Simulation summary

At the PET-MAD-S 1.6 (machine-learned potential) level, Pb2SnMg2S5 [R3m] (remark: without LO-TO splitting) shows a highest optical phonon frequency at Γ of 330 1/cm.